{"compound": "Co₂PdNi₂", "space_group": "I4/mmm, tetragonal", "method": "DFT (PBEsol)", "elastic constant C13 [GPa]": 177.4, "elastic constant C33 [GPa]": 304.0, "elastic constant C44 [GPa]": 145.0, "largest spin moment on one atom [μB]": 1.787, "Poisson's ratio (Hill average)": 0.292, "longitudinal speed of sound in a polycrystal [km/s]": 6.064}
{"compound": "FeSeO3F", "space_group": "P21/c", "system": "neutral Se vacancy, 48-atom cell", "method": "LDA+U", "remark": "not the ground state", "net spin moment of the cell [μB]": 40, "largest spin moment on one atom [μB]": 4.196}
{"compound": "SnSi₆C", "space_group": "Cm, monoclinic", "system": "(010) surface, 5.5 Å thin film", "method": "DFT (PBEsol)", "surface energy [J/m²]": 1.08}
{"compound": "La8As3PSe4", "space_group": "R-3m", "system": "Cl substituting for Se (site 1 of 2), 1 in 8", "method": "HSE06 hybrid DFT", "density of states within about 0.4 eV of the Fermi level [states/eV per atom]": 0.356}
{"compound": "Fe₂Pt₅Ge", "space_group": "Pbam, orthorhombic", "system": "Al on the Ge site, 1-in-4 replacement", "method": "HSE12s", "density of states within about 0.4 eV of the Fermi level [states/eV per atom]": 0.185, "net spin moment of the cell [μB]": 0.002, "largest spin moment on one atom [μB]": 3.674}
{"compound": "HfO2", "space_group": "Pbcn", "system": "(100) surface, 9.8 Å film", "method": "r²SCAN+D3(BJ)", "surface energy [J/m²]": 2.27}
{"compound": "Ca₃Cu₂", "space_group": "P4/mbm, tetragonal", "system": "Y on the Ca site (6-fold site), 1-in-18 replacement", "method": "GAM", "remark": "doubtful: it includes the strain energy of another functional's geometry", "substitution energy [eV]": -0.03}
{"compound": "Ti₃Nb₃Si₄", "space_group": "Amm2, orthorhombic", "system": "Hf on the Ti site (6-fold site), 1-in-9 replacement", "method": "vdW-DF3-opt1", "remark": "doubtful: it includes the strain energy of another functional's geometry", "substitution energy [eV]": 0.07}
{"compound": "PtInF₆", "space_group": "C2/m, monoclinic", "system": "two-dimensional (2D) nanosheet, 2L", "method": "HSE06+D3(BJ)", "calculated band gap [eV]": 0.00}
{"compound": "K₃CrH₆", "space_group": "Fm-3m, cubic", "system": "(110) surface, 11.9 Å thin film", "method": "r²SCAN+rVV10", "ionization potential [eV]": 3.94}
{"compound": "Mg2TaPd9", "space_group": "P4/mmm", "system": "neutral Pd vacancy (site 4 of 4), 24-atom cell", "method": "r2SCAN meta-GGA", "density of states within about 0.4 eV of the Fermi level [states/eV per atom]": 0.607}
{"compound": "CuPSe", "space_group": "Pnma, orthorhombic", "system": "(001) surface, 5.4 Å thin film", "method": "HSE06 hybrid DFT", "work function [eV]": 4.96}
{"compound": "UFe2P2", "space_group": "I4/mmm", "method": "DFT (PBEsol)", "calculated band gap [eV]": 0.00}
{"compound": "YMnCrSi₂", "space_group": "I-4m2, tetragonal", "system": "Ti on the Mn site, 1-in-5 replacement", "method": "HSE06 hybrid DFT", "substitution energy [eV]": -0.30}
{"compound": "WB2", "space_group": "R-3m", "system": "(11-20) surface, 9.0 Å film", "method": "HSE06 hybrid DFT", "work function [eV]": 5.02}
{"compound": "RbKC₂", "space_group": "Pnma, orthorhombic", "method": "DFT (PBEsol)", "volume [Å³ per atom]": 24.6}